amorphous Al2O3 with 7.2 OH groups/nm², W atom (in a molecule with no bond to the surface; bonded to 6 C) of intact adsorbed W(CO)6, at a coverage of 0.90/nm² by r²SCAN+rVV10 (remark: one small patch, and a learned potential made the glass; the surface is metastable, as it has a lower form; a bond of the surface opens) → shortest bond length W-C 2.03 Å, longest bond length W-C 2.06 Å, height above the adsorbate-free surface's top heavy atom 2.0 Å